{"formula": "silicon (100) surface in the 2×1 reconstruction with one hydrogen atom bonded to each dimer atom", "case": "reacted MoO2Cl2 (split into Cl2HMoO (with H from the slab, on Si) and O (on Si)), coverage 0.85 per nm²", "xc": "r2SCAN on r2SCAN+rVV10 geometries", "remark": "other products may be lower", "change in vacuum level on adsorption (after minus before) [eV]": 0.27}
{"formula": "gallium nitride (GaN)", "case": "Ga-site Na (Na_Ga), charge +1, spin 3/2, about C3v symmetry, nucleus: Ga with 4 N at 1.92 to 1.96 Å, 1.96 Å from the atom with the most spin, mean of 3 alike", "xc": "DD-PBE0 on HSE06 geometries", "remark": "the isotropic part lacks core polarization", "Fermi contact term for ⁶⁹Ga [MHz]": -29.8, "Ga-69 dipolar hyperfine constant A_dip (A∥ = A_iso + 2A_dip) [MHz]": 0.91}
{"formula": "interstitial H in amorphous In-Ga-Zn oxide (In:Ga:Zn = 2:2:1)", "case": "168-atom sample no. 1", "xc": "HSE06 (relaxed in HSE06) + transition-state theory with r2SCAN prefactors", "remark": "a learned potential made the glass; the activation energy is too high, to judge by measurements", "effective activation energy of defect diffusion, charge state +1, 100 to 400 °C [eV]": 1.25, "log₁₀(D₀ / cm² s⁻¹) for charge state +1, 100–400 °C": -1.0}
{"formula": "niobium (Nb)", "sg": "Im-3m", "case": "vacancy-assisted Cu migration, on Nb's site, paired with a vacancy of Nb", "xc": "optB86b-vdW on r2SCAN geometries", "remark": "the same calculation in r2SCAN missed its lab check on differences between solutes", "intrinsic diffusion activation energy (equilibrium vacancies) [eV]": 3.51, "Ea for diffusion at constant cv [eV]": 0.71}
{"formula": "the gas-phase ion-pair formation e⁻ + ZrMe3 → ZrMe2⁺ + CH3⁻ + e⁻", "xc": "B2GP-PLYP-D3(BJ)//ωB97X-D3(BJ)", "remark": "not checked against measurements", "thermochemical threshold Eth(0 K) [eV]": 9.33}
{"formula": "amorphous SiO2 surface with an OH density of 4.1 nm⁻²", "case": "reaction O-H* + HfCp(OMe)3 → O-Hf(C5H5)(OMe)2* + MeOH (HfCp(OMe)3 = (cyclopentadienyl)trimethoxohafnium), 1.45 nm² cell", "xc": "rev-vdW-DF2//r2SCAN+rVV10", "remark": "r2SCAN+rVV10 missed its lab check on barriers; one patch of a glass that a learned potential made; the slab has a lower form", "activation barrier relative to the adsorbed state [eV]": 0.36, "ETS relative to the separated reactants [eV]": -1.00}
{"formula": "gas-phase ionizing electron–CoHCl2 collision yielding Cl + CoHCl⁺ + 2e with the ion in a rearranged structure", "xc": "CCSD(T)//ωB97X-D3(BJ)", "remark": "not checked against measurements; spin-contaminated", "thermochemical threshold Eth(0 K) [eV]": 11.51}
{"formula": "C54 TiSi2(001) with one adsorbed Ta atom per cell", "case": "157 Å² surface cell, with a the shortest axis and c the longest", "xc": "r2SCAN meta-GGA", "remark": "the bare face reconstructs in this cell", "mean Si-Ta nearest-neighbour distance for bonds between added atoms and the substrate [angstrom]": 2.60, "mean Ti-Ta nearest-neighbour distance for bonds between added atoms and the substrate [angstrom]": 2.91}